Computed values

[DFT-LDA] Li2 S2 Se1 Si1 (Cc, No. 9) (remark: doubtful: it includes the strain energy of another functional's geometry): Li2SiSe3–Li2SiS3 mixing energy (Cc endmembers as reference) = -8.107 meV per atom